{"compound": "SrCN2(01-12)/InSb(110) heterojunction", "method": "r²SCAN+rVV10 with HSE06 band edges", "valence band offset E_v(SrCN2) − E_v(InSb) [eV]": -1.27, "conduction band offset E_c(SrCN2) − E_c(InSb) [eV]": 3.05}
{"compound": "Al(100) contact on InBr(010)", "method": "r²SCAN+rVV10 with HSE06 band edges", "remark": "this method failed a lab check: a barrier's change between two metals on one substrate", "electron Schottky barrier [eV]": 0.906, "hole Schottky barrier [eV]": 0.400}
{"compound": "PtS2(0001) on a MgO(100) substrate", "method": "r²SCAN+rVV10", "W_sep [J/m^2]": 0.458, "shortest interfacial contact distance [angstrom]": 2.85, "interface dipole potential [eV]": 0.220}
{"compound": "Au(100) contact on Ba2ZnO3(001), coincidence cell 2", "method": "r²SCAN+rVV10 with HSE06 band edges", "remark": "this method failed a lab check: a barrier's change between two metals on one substrate", "electron Schottky barrier [eV]": 2.31, "hole Schottky barrier [eV]": 2.16}
{"compound": "GaAs/Al0.1875Ga0.8125As0.75P0.25 heterojunction grown on GaAs(001)", "method": "HSE06 + SOC", "conduction band offset E_c(Al0.1875Ga0.8125As0.75P0.25) − E_c(GaAs) [eV]": 0.249, "valence band offset E_v(GaAs) − E_v(Al0.1875Ga0.8125As0.75P0.25) [eV]": 0.179, "computed band gap E_g of GaAs [eV]": 1.30, "computed band gap E_g of Al0.1875Ga0.8125As0.75P0.25 [eV]": 1.73}
{"compound": "AlAs(110)/Cu3TaSe4(110) heterojunction", "method": "r²SCAN+rVV10 with HSE06 band edges", "valence band offset E_v(AlAs) − E_v(Cu3TaSe4) [eV]": 0.0418, "conduction band offset E_c(AlAs) − E_c(Cu3TaSe4) [eV]": -0.373}
{"compound": "InAs(110)/Si3Ge(112) [diamond structure (110)] heterojunction", "method": "r²SCAN+rVV10 with HSE06 band edges", "valence band offset E_v(InAs) − E_v(Si3Ge) [eV]": -0.537, "conduction band offset E_c(InAs) − E_c(Si3Ge) [eV]": -1.07}
{"compound": "β-Al0.25In0.25Ga1.5O3/β-Al0.5Ga1.5O3 on β-Al0.5Ga1.5O3(010)", "method": "a dielectric-dependent hybrid + SOC", "conduction band offset E_c(β-Al0.5Ga1.5O3) − E_c(β-Al0.25In0.25Ga1.5O3) [eV]": 0.522, "computed band gap E_g of β-Al0.25In0.25Ga1.5O3 [eV]": 5.06, "computed band gap E_g of β-Al0.5Ga1.5O3 [eV]": 5.58}
{"compound": "GaSb/InxAl1−xAs (x = 0.9375) heterojunction grown on InAs(110)", "method": "HSE06 + SOC", "conduction band offset E_c(In0.9375Al0.0625As) − E_c(GaSb) [eV]": -0.898, "valence band offset E_v(GaSb) − E_v(In0.9375Al0.0625As) [eV]": 0.660, "computed band gap E_g of GaSb [eV]": 0.619, "computed band gap E_g of In0.9375Al0.0625As [eV]": 0.381}
{"compound": "Y(0001) on CaF2(110) (fluorite structure)", "method": "r²SCAN+rVV10", "remark": "this method failed a lab check: a work of adhesion's change between two substrates", "W_sep [J/m^2]": 0.850, "work of adhesion (capped at twice the metal surface energy) [J/m^2]": 0.854, "contact angle (CA) [degrees]": 107}
{"compound": "AgAlS2(110)/ZnGeP2(110) heterojunction", "method": "r²SCAN+rVV10 with HSE06 band edges", "valence band offset E_v(AgAlS2) − E_v(ZnGeP2) [eV]": -1.21, "conduction band offset E_c(AgAlS2) − E_c(ZnGeP2) [eV]": 0.110}
{"compound": "Y2O3(110)/SnTe(110) heterojunction", "method": "r²SCAN+rVV10 with HSE06 band edges", "valence band offset E_v(Y2O3) − E_v(SnTe) [eV]": -3.48, "conduction band offset E_c(Y2O3) − E_c(SnTe) [eV]": 1.94}
{"compound": "LaMg(111) on a KO(111) substrate", "method": "r²SCAN+rVV10", "shortest interfacial contact distance [angstrom]": 1.98, "interface dipole potential [eV]": 3.60}
{"compound": "SrZn2P2(0001) on a MgS(100) substrate, coincidence cell 2", "method": "r²SCAN+rVV10", "W_sep [J/m^2]": 0.705, "shortest interfacial contact distance [angstrom]": 2.48, "interface dipole potential [eV]": 0.847}
{"compound": "Ca2MgNi16", "space_group": "R3m", "system": "(11-23) surface", "method": "r²SCAN", "surface energy [J/m^2]": 1.8}
{"compound": "CdTe(100)/BaSe(100) heterojunction", "method": "r²SCAN+rVV10 with HSE06 band edges", "valence band offset E_v(CdTe) − E_v(BaSe) [eV]": 0.856, "conduction band offset E_c(CdTe) − E_c(BaSe) [eV]": -0.520}
{"compound": "F-43m InP(110) on P4/nmm PrSF(001)", "method": "r²SCAN+rVV10 with HSE06 band edges", "remark": "4f levels left out", "valence band offset E_v(InP) − E_v(PrSF) [eV]": 1.66, "conduction band offset E_c(InP) − E_c(PrSF) [eV]": 0.969}
{"compound": "film of CuZn(110) on TaN(110) (rock salt structure)", "method": "r²SCAN+rVV10", "equilibrium interfacial distance d_0 [angstrom]": 2.01}
{"compound": "BaTe(100)/Ba2HfS4(001) heterojunction", "method": "r²SCAN+rVV10 with HSE06 band edges", "valence band offset E_v(BaTe) − E_v(Ba2HfS4) [eV]": 1.04, "conduction band offset E_c(BaTe) − E_c(Ba2HfS4) [eV]": 1.46}
{"compound": "R-3c RhF3(01-12) on R-3c GaF3(01-12)", "method": "r²SCAN+rVV10 with HSE06 band edges", "valence band offset E_v(RhF3) − E_v(GaF3) [eV]": 3.15, "conduction band offset E_c(RhF3) − E_c(GaF3) [eV]": -1.41}
{"compound": "InAs1−xPx (x = 0.625)/InAs1−xPx (x = 0.0625) heterojunction grown on In0.875Al0.125As(110)", "method": "HSE06 + SOC", "conduction band offset E_c(InAs0.9375P0.0625) − E_c(InAs0.375P0.625) [eV]": -0.168, "valence band offset E_v(InAs0.375P0.625) − E_v(InAs0.9375P0.0625) [eV]": -0.228, "computed band gap E_g of InAs0.375P0.625 [eV]": 0.778, "computed band gap E_g of InAs0.9375P0.0625 [eV]": 0.382}
{"compound": "BaTiF6(10-10) on an Y3TaO7(010) substrate", "method": "r²SCAN+rVV10", "W_sep [J/m^2]": 0.610, "shortest interfacial contact distance [angstrom]": 2.42, "interface dipole potential [eV]": -0.435}
{"compound": "Sr2Hf7O16", "space_group": "R-3", "method": "r²SCAN", "shear modulus G [GPa]": 98, "Young's modulus [GPa]": 252}
{"compound": "Ir2Si(001) on a WC(10-10) substrate, coincidence cell 2", "method": "r²SCAN+rVV10", "W_sep [J/m^2]": 4.37, "shortest interfacial contact distance [angstrom]": 2.01, "ΔΦ (Ir2Si relative to WC) [eV]": -0.303}
{"compound": "In(110) on a FeNi3(110) substrate, coincidence cell 2", "method": "r²SCAN+rVV10", "W_sep [J/m^2]": 2.86, "shortest interfacial contact distance [angstrom]": 2.58, "ΔΦ (In relative to FeNi3) [eV]": -0.243}
{"compound": "P41212 SiO2(001) on P2/c ScTaO4(010)", "method": "r²SCAN+rVV10", "W_sep [J/m^2]": 2.73, "shortest interfacial contact distance [angstrom]": 1.67, "interface dipole potential [eV]": 2.18}
{"compound": "P21/m V2O5(001) on Pnma Mg2SiO4(101)", "method": "r²SCAN+rVV10 with HSE06 band edges", "valence band offset E_v(V2O5) − E_v(Mg2SiO4) [eV]": -1.63, "conduction band offset E_c(V2O5) − E_c(Mg2SiO4) [eV]": -5.57}
{"compound": "Be(0001) on a TiSi(001) substrate, coincidence cell 2", "method": "r²SCAN+rVV10", "W_sep [J/m^2]": 2.52, "shortest interfacial contact distance [angstrom]": 2.18, "ΔΦ (Be relative to TiSi) [eV]": 1.46}
{"compound": "Rh2P(111) on an YF3(101) substrate", "method": "r²SCAN+rVV10", "shortest interfacial contact distance [angstrom]": 2.32, "interface dipole potential [eV]": 0.439}
{"compound": "amorphous Ti0.9La0.1O1.95 on top of GaN", "method": "r²SCAN with hybrid band edges", "remark": "a learned potential made the glass; this method failed a lab check: barrier for electrons", "conduction band offset E_c(Ti0.9La0.1O1.95) − E_c(GaN) [eV]": 0.713}
{"compound": "Gd2Sn2O7(110)/cubic CdS(110) heterojunction", "method": "r²SCAN+rVV10 with HSE06 band edges", "remark": "4f levels left out", "valence band offset E_v(Gd2Sn2O7) − E_v(CdS) [eV]": -0.806, "conduction band offset E_c(Gd2Sn2O7) − E_c(CdS) [eV]": 1.64}
{"compound": "P6222 NbGe2(10-11) on R-3c Al2O3(01-12), fit 4", "method": "r²SCAN+rVV10", "shortest interfacial contact distance [angstrom]": 1.97, "interface dipole potential [eV]": 0.741}